[rVV10] monoclinic ordered Hf0.5Zr0.5SnS4 (space group #10), v_{Sn}⁰ center (site 2 of 2), 24-atom cell, from the pure elements: E_form = 4.15 eV
[r2SCAN] orthorhombic Ca1 Hg1 P2 Sr1 (space group #36): volume per atom = 24.9 Å3/atom
[GFN1-xTB (tight binding)] Ge3C4 (space group Cm): DOS within ~0.4 eV of E_F = 0.231 states/eV per atom
[r2SCAN] trigonal ordered In0.25Al0.75P0.5Sb0.5 (space group #156), (11-20) slab, 10.4 Å film: γ_surf = 0.56 J/m2
[PBEsol] BaCd (space group Pmma): DOS within ~0.4 eV of E_F = 0.809 states/eV per atom, G_VRH = 13.48 GPa, aggregate Young's modulus Y (VRH) = 34.05 GPa, ν_H = 0.263, speed of sound (longitudinal, polycrystalline) = 2.686 km/s, aggregate shear-wave velocity V_S = 1.523 km/s
[r2SCAN] tetragonal Pd1 Ru1 Zr4 (space group #123), v_{Pd}⁰ center, 24-atom cell: mean radial displacement of the defect's first coordination shell (positive outward) = -0.037 Å, largest host-atom relaxation distance = 0.044 Å
[r²SCAN+rVV10] Mg4MnPd5 (space group P4/mmm), (110) surface, 4.3 Å film (remark: not the ground state): γ_surf = 1.45 J/m2
[WC] rhombohedral Ag3 F1 S3 Te1 (space group #160) (remark: doubtful: it includes the strain energy of another functional's geometry): formation energy = -0.24 eV atom⁻¹
[HSE06] tetragonal ordered W2.5Mo0.5Al (space group #115), v_{Al}⁰ center, 32-atom cell, from the pure elements (remark: doubtful: it includes the strain energy of another functional's geometry): E_form = 4.13 eV
[HSE12s] Ru2Co (space group P-3m1), Fe substituting for Ru, 1 in 18 (remark: doubtful): cell spin magnetic moment = 36.45 μB
[HSE06] monoclinic ordered GaP0.25As0.5Sb0.25 (space group #6), Ge_{As} center (site 1 of 2), 1 in 8: calculated width of the largest electronic gap close to E_F = 0.484 eV, calculated occupied-unoccupied gap = 0.000 eV
[r²SCAN+SOC] tetragonal Cu3 Pt2 (space group #84): volume per atom = 13.1 Å3/atom
[r2SCAN] trigonal Al9 Cu2 Pt4 (space group #156), In_{Al} center (site 6 of 9), 1 in 27: lattice parameter a = 4.216 Å, lattice constant c = 15.35 Å, ⟨d⟩ from the doped site to its 11 NNs = 2.861 Å, relative change in mean atomic volume = 1.017 %
[WC] VSiTe (space group P4/nmm): DOS within ~0.2 eV of E_F = 0.683 states/eV per atom
[HSE06+D3] orthorhombic Se1 Si1 (space group #36), isolated sheet, 1 layer (remark: doubtful): calculated minimum direct energy gap = 0.897 eV, hole eff. mass (directional harmonic avg.) = 0.381 mₑ
[r2SCAN] tetragonal ordered CaPt2Ga1.5Al0.5 (space group #115), v_{Ca}⁰ center, 30-atom cell: mean radial displacement of the defect's first coordination shell (positive outward) = -0.015 Å, largest host-atom relaxation distance = 0.099 Å